Computed values

- interstitial O near the interface of monoclinic HfO2(001) on amorphous SiO2, 2.1 Å into the monoclinic HfO2 from interface 1, bonded to 1 O at charge +2, bonded to 1 Hf + 2 Si at charge -2: HSE06 (remark: one site in one model; a metastable level; includes a wider rearrangement of the stack; the defect moves or rebonds away from this site; its depth differs with its charge; this method missed its lab check) transition level above valence band of monoclinic HfO2 (+2/+1) 2.52 eV, transition level below conduction band of monoclinic HfO2 (+2/+1) 3.17 eV, transition level above valence band of amorphous SiO2 (+2/+1) 3.06 eV, transition level below conduction band of amorphous SiO2 (+2/+1) 4.41 eV